DFT results

beta-Ga2O3 in C2/m, N on O's site next to Ti on Ga's site, charge 0, on the O site with 3 Ga at 1.84 to 1.94 Å and the Ga site with 6 O at 1.94 to 2.07 Å, atom: Ti with 1 N at 1.80 Å and 5 O at 1.95 to 2.17 Å, part of the defect / r2SCAN ΔSCF (remark: such values missed their lab check, which had only other elements) / core-level Ti 2p binding-energy shift (relative to Ti on Ga's site at charge +1) -1.48 eV / initial-state part of the Ti 2p shift (relative to Ti on Ga's site at charge +1) -1.58 eV / final-state (screening) part of the Ti 2p shift (relative to Ti on Ga's site at charge +1) 0.10 eV
zinc blende Si0.5Ge0.5, B_Ge-V_Ge associate, an ordered alloy, net spin 1 μB at charge 0 and 0 μB at charge -1 / DFT (r2SCAN) (remark: the same atoms are lower as another defect; the spin is unsure; a lower electronic state was found; such energies were too low in their lab check) / vertical emission energy if radiative (electron capture at charge 0) 0.34 eV / vertical photoionization energy (hole release from charge 0) 0.43 eV